RPBE + transition-state theory with r2SCAN vibrations predicts that HfSi2 (#63) (0.2 at.% Si-rich) (remark: the same calculation in r2SCAN missed its lab check on diffusion in compounds; a lower path may exist) has a diffusion activation energy Q of Si along [100] for net transport, not tracer diffusion, at 300 °C of 2.21 eV, a lg D of Si parallel to a at 100 °C, mass-transport diffusivity rather than tracer diffusivity, D in cm² s⁻¹ of -30.6, a lg D of Si parallel to a at 300 °C, mass-transport diffusivity rather than tracer diffusivity, D in cm² s⁻¹ of -20.2 and a lg D of Si parallel to a at 400 °C, mass-transport diffusivity rather than tracer diffusivity, D in cm² s⁻¹ of -17.3.

RPBE + transition-state theory with r2SCAN vibrations predicts that TaSi2 (P6222) (0.2 at.% excess Si) (remark: the same calculation in r2SCAN missed its lab check on diffusion in compounds; a lower path may exist) has an activation energy for net-transport (non-tracer) diffusion of Si in the basal plane at 300 °C of 3.13 eV, a base-10 logarithm of the in-plane (basal) diffusion coefficient of Si for net transport rather than tracer motion, in cm²/s, at 100 °C of -42.8, a base-10 logarithm of the in-plane (basal) diffusion coefficient of Si for net transport rather than tracer motion, in cm²/s, at 300 °C of -28.1 and a base-10 logarithm of the in-plane (basal) diffusion coefficient of Si for net transport rather than tracer motion, in cm²/s, at 400 °C of -24.0.